We ran DFT-r2SCAN on the (11-20) surface of Ga₃AlN₂P₂ [R3m, #160] (film 8.8 angstroms in thickness) and found that its surface energy σ is 0.5 J/m².
When the (100) surface of Y₂InSn₂ [P4/mbm, #127] (film 3.9 angstroms in thickness) is calculated with r2SCAN+D3(BJ)-ATM, the surface energy σ is 1.0 J/m².
We ran PBEsol+SOC on the (010) surface of Sn₂Ge₃S₂Se₃ [Cm, #8] (film 7.9 angstroms in thickness) (remark: doubtful: it includes the strain energy of another functional's geometry) and found that its surface energy σ is 0.3 J/m².
We ran r2SCAN+rVV10 on the (0001) surface of Co₂Ga₂Sn [P-3m1, #164] (film 4.9 angstroms in thickness) and found that its surface energy σ is 1.7 J/m².
When the (010) surface of V₂Se₃ [P2₁/m, #11] (film 8.2 angstroms in thickness) is calculated with DFT-r2SCAN, the surface energy σ is 0.7 J/m².
We ran DFT-r2SCAN on the (10-10) surface of CsMnBr3 [P63/mmc] (6.5 Å film) (remark: not the ground state) and found that its surface energy σ is 0.1 J/m².
We ran DFT-r2SCAN on the (11-20) surface of LuTlPo₂ [R-3m, #166] (film 6.6 angstroms in thickness) and found that its surface energy σ is 0.5 J/m².
We ran MACE-MPA-0 (machine-learned potential) on the (001) surface of χ-Fe₅C₂ (film 4.9 angstroms in thickness) and found that its surface energy σ is 2.7 J/m².